First-principles data

* Ir(111): AlH2(acac)* -> AlH2* + acac*, acac: acetylacetonate: RPBE//rev-vdW-DF2 (remark: a bond is so stretched that an adsorbate may be little more than its pieces; the path may rise further; the barrier may be far too high, as the path may not begin at the reactant's lowest pose; only an estimate, as no saddle converged) activation energy from the adsorbed reactant 4.33 eV
* reaction Mo(N(CH3)2)2(NH)* → Mo(N(CH3)2)2* + NH* on Mo/N-terminated β-Mo2N(001): RPBE//rev-vdW-DF2 activation energy from the adsorbed reactant 1.05 eV
* the reaction CCHCHCCHCO* → CHCCHCHC* + CO* on Rh(211): RPBE//rev-vdW-DF2 activation energy from the adsorbed reactant 0.46 eV
* C2H5* → CH3CH* + H* on W(110): r2SCAN+rVV10//rev-vdW-DF2 (remark: the same calculation in rev-vdW-DF2 missed its lab check) activation energy from the adsorbed reactant 0.46 eV
* dissociation step *CH2C → *CH2 + *C on the (110) facet of IrAl terminated by both Al and Ir: r2SCAN+rVV10//rev-vdW-DF2 (remark: the same calculation in rev-vdW-DF2 missed its lab check) activation energy from the adsorbed reactant 2.08 eV
* IrCl(CO)* ⟶ Ir(CO)* + Cl* at the Si-terminated (011) facet of IrSi (lattice constants b < a < c): RPBE//rev-vdW-DF2 activation energy from the adsorbed reactant 0.38 eV
* reaction cyclo[CH(SiCl3)CHCHCHCH]* → cyclo[CH(SiCl2)CHCHCHCH]* + Cl* on Ni/Si-terminated NiSi(010) (axes b < a < c): rev-vdW-DF2 (remark: this method missed its lab check) activation energy from the adsorbed reactant 1.42 eV, E_TS − E(gas-phase reactant) -0.88 eV
* scission of surface-bound CH3N(CH3)CHC into surface-bound N(CH3)2 and CHC on the Al/Ni termination of NiAl(110): r2SCAN+rVV10//rev-vdW-DF2 (remark: the same calculation in rev-vdW-DF2 missed its lab check) activation energy from the adsorbed reactant 1.23 eV
* SiBr2Cl2(ads) → SiBrCl2(ads) + Br(ads) on Si-terminated NbSi2(10-12): RPBE//rev-vdW-DF2 (remark: the reactant is unbound in this method, so this means little) activation energy from the adsorbed reactant 0.58 eV
* CH3N* → CH3* + N* on Ru(0001): rev-vdW-DF2 (remark: this method missed its lab check) activation energy from the adsorbed reactant 1.47 eV
* decomposition of adsorbed Al(acac)(CH3) to adsorbed Al(CH3) and an adsorbed acetylacetonate ligand on the Al/Rh-terminated (110) surface of RhAl, acac: acetylacetonate: optB88-vdW//rev-vdW-DF2 (remark: the same calculation in rev-vdW-DF2 missed its lab check) activation energy from the adsorbed reactant 1.37 eV
* the reaction CHOH* → CH* + OH* on Si-terminated Mo5Si3(110): optB88-vdW//rev-vdW-DF2 (remark: the same calculation in rev-vdW-DF2 missed its lab check) activation energy from the adsorbed reactant 0.02 eV
* CHCHCHCC* dissociation into CHCHCC* and CH* on Cu(111): RPBE//rev-vdW-DF2 activation energy from the adsorbed reactant 1.86 eV
* CH3OH* → CH2OH* + H* on Al/Co-terminated CoAl(110): optB88-vdW//rev-vdW-DF2 (remark: the same calculation in rev-vdW-DF2 missed its lab check) activation energy from the adsorbed reactant 0.75 eV, E_TS − E(gas-phase reactant) 0.09 eV
* Ti(NH3)F* → Ti(NH3)* + F* on N/Ti-terminated TiN(100): RPBE//rev-vdW-DF2 (remark: the top lies below the separated reactants or products) activation energy from the adsorbed reactant 0.71 eV
* Mo(OH)Cl3* dissociation into MoCl3* and OH* on Mo(110): optB88-vdW//rev-vdW-DF2 (remark: the same calculation in rev-vdW-DF2 missed its lab check; the path may rise further; only an estimate, as no saddle converged; further bonds break past the saddle; the top lies below the separated reactants or products) activation energy from the adsorbed reactant 0.24 eV